r2SCAN+D3(BJ) predicts that Ti2N2S (Cmc2_1) (remark: doubtful) has a hole effective mass mh* harmonically averaged over directions of 1.465 m_e.

BLYP+D3(BJ) predicts that Ca8BiSbTe4Br2 (C222) has a hole effective mass mh* harmonically averaged over directions of 0.318 m_e.

v2-sregTM gives a sheet of SbAt3 (R-3) (1 layer) a hole effective mass mh* harmonically averaged over directions of 1.144 m_e.

r2SCAN+D3(BJ) predicts that a sheet of InRhF6 (C2/m) (1 layer) has a hole effective mass mh* harmonically averaged over directions of 4.976 m_e.

r2SCAN meta-GGA gives SrCl4 (P-1) a hole effective mass mh* harmonically averaged over directions of 1.837 m_e.

r2SCAN meta-GGA predicts that ordered In0.2Ga0.6Al0.2P (Imm2) has a hole effective mass mh* harmonically averaged over directions of 0.264 m_e, a G_VRH of 50.18 GPa, a Hill-averaged Young's modulus of 125.5 GPa, a Poisson's ratio (Voigt–Reuss–Hill average) of 0.250 and a Vickers hardness (empirical model) of 7.577 GPa.

r2SCAN+D3(BJ) gives Hf2ZrSnS8 (C2/m) a hole effective mass mh* harmonically averaged over directions of 0.816 m_e.

AM05 predicts that AlAsO4 (P2_1) (remark: doubtful) has a hole effective mass mh* harmonically averaged over directions of 3.382 m_e.

r2SCAN+rVV10 predicts that LaYO2Te (I4mm) has a hole effective mass mh* harmonically averaged over directions of 0.489 m_e.

HSE06 hybrid DFT gives ordered AuAl0.5Ga0.5GeSe4 (C2) (remark: doubtful) a hole effective mass mh* harmonically averaged over directions of 0.325 m_e.

r2SCAN meta-GGA predicts that proustite Ag3AsS3 has a hole effective mass mh* harmonically averaged over directions of 0.549 m_e.

DFT-LDA predicts that a sheet of ordered W0.5Mo0.5S1.5Se0.5 (P2/m) (1L) (remark: doubtful) has a hole effective mass mh* harmonically averaged over directions of 0.471 m_e.

DFT (PBEsol) gives Ga2Ge2O7 (C2/m) a hole effective mass mh* harmonically averaged over directions of 1.878 m_e, a G_VRH of 56.55 GPa, a Hill-averaged Young's modulus of 151.4 GPa, a Poisson's ratio (Voigt–Reuss–Hill average) of 0.338 and a longitudinal wave speed cL in a polycrystal of 6.625 km/s.

SG4 gives Ba3Sr3Ta2N6 (Pm) (remark: doubtful) a hole effective mass mh* harmonically averaged over directions of 1.292 m_e.

DFT (PBEsol) gives ordered Al0.75Ga1.25NP (P1) (remark: doubtful: it relaxed to a cell whose proportions differ from the given one's by over 8%) a hole effective mass mh* harmonically averaged over directions of 0.447 m_e and a ΔH_mix relative to Ga2NP (Cm) and Al2NP (Cm) of 20.27 meV/atom.

HSE06 hybrid DFT gives RbNbI6 (R-3) (remark: doubtful) a hole effective mass mh* harmonically averaged over directions of 0.521 m_e.